First-principles data

## monoclinic AuAgSr2PSb [Cm]
rev-vdW-DF2 results
ΔH_mix relative to Sr2Ag2PSb (P-6m2) and Sr2Au2PSb (P-6m2): 2.306 meV per atom